Computed values

According to DFT-r2SCAN, BaTe2O7 in C2/c has a mean atomic volume of 13.3 Å3/atom.